Computed values

At the PBEsol + defect scattering theory level, the Cl-vacancy pair (Cl<sub>i</sub>–V<sub>Y</sub>) in Al<sub>3</sub>Y (space group #194) (remark: not checked against measurements; another form may be the real one) shows a direction-averaged residual resistivity per atomic percent in the dilute limit of 54.2 μΩ cm per at.%.
According to binary-encounter-Bethe (BEB) theory on Hartree-Fock orbitals with an ωB97M-V threshold, gaseous Al(OH)(Me-amd)2 (name: bis(N,N'-dimethylacetamidinato)(hydroxo)aluminium) (remark: not checked against measurements) has a total electron-impact ionization cross section at 8 eV of 0.219 Å², a total electron-impact ionization cross section at 10 eV of 1.08 Å², a total electron-impact ionization cross section at 12 eV of 2.02 Å², a total electron-impact ionization cross section at 15 eV of 4.48 Å², a total electron-impact ionization cross section at 20 eV of 11.0 Å² and a total electron-impact ionization cross section at 30 eV of 21.3 Å².